{"formula": "vertical stack of 4 WSe₂ monolayers in the order AbA/CaC/AcA/CbC", "case": "sites lettered from the bottom, anions in capitals", "xc": "optB86b-vdW", "remark": "not checked against measurements", "spacing between the facing atomic planes of layers 1 and 2 (from the bottom) [Å]": 3.200, "spacing between the facing atomic planes of layers 2 and 3 (from the bottom) [Å]": 3.190, "spacing between the facing atomic planes of layers 3 and 4 (from the bottom) [Å]": 3.200}
{"formula": "a 5-layer stack of BN in Ab Ca Ac Ba Ab stacking", "case": "sites lettered from the bottom, anions in capitals", "xc": "r2SCAN+rVV10", "spacing between the facing atomic planes of layers 1 and 2 (from the bottom) [Å]": 3.275, "spacing between the facing atomic planes of layers 2 and 3 (from the bottom) [Å]": 3.273, "spacing between the facing atomic planes of layers 3 and 4 (from the bottom) [Å]": 3.262, "spacing between the facing atomic planes of layers 4 and 5 (from the bottom) [Å]": 3.285}